Q: What does GGA-PBEsol give for YTaC2 (space group #166)?
A: The elastic constant C13 is 128.6 GPa, the elastic constant C33 is 433.0 GPa, the elastic constant C44 is 172.0 GPa, the Drude plasma energy ħω_p averaged over directions is 3.271 eV, the intraband plasma energy for polarisation parallel to the basal plane is 3.197 eV and the Drude plasma energy ħω_p along the c axis is 3.414 eV.

Q: What does r2SCAN+SOC give for Mo3RuCN3 (space group Pm) (remark: doubtful: it includes the strain energy of another functional's geometry)?
A: The formation energy from the elements is -0.2 eV/atom.

Q: What does GLLB-SC give for CdZn3SeTe3 (space group Amm2) (+1% biaxial strain in the (010) plane)?
A: The theoretical lowest direct band-gap energy E_dir is 1.416 eV.

Task: estimate the LDA result for CaNiF6 (space group #148) (uniaxial [1-100] strain of +3%).
Answer: E_strain 0.835 meV atom⁻¹ and uniaxial stress (+ tensile, − compressive) 0.733 GPa

Q: What does r²SCAN give for HfC2 (space group P6/mmm)?
A: The volume per atom is 10 Å³/atom.

Q: What does vdW-DF3-opt1 give for Nb6SnBi (space group Pm-3)?
A: The theoretical band gap is 0.0 eV.

Q: What does r2SCAN+D4 give for ordered CsAlSe0.5S1.5 (space group #6)?
A: The electron effective mass is 0.38 mₑ.

Task: estimate the SCAN+rVV10 result for Al2BAs3 (space group #119) ((001)-plane biaxial strain: -1.5%).
Answer: E_strain 4.556 meV atom⁻¹ and mean in-plane stress σ∥ (positive = tensile) -2.492 GPa